| compound | space group | case | theory | remark | result |
|---|---|---|---|---|---|
| TlCNS | Pbcm | (010) surface, 16.7 Å film | HSE06 hybrid DFT | - | computed bandgap 2.8 eV |
| Magnéli phase Ti5O9 | - | substitutional Mn impurity at the Ti site (site 1 of 6), 1 in 10 | HSE06 hybrid DFT | doubtful: it includes the strain energy of another functional's geometry | substitution energy E_sub 2.2 eV |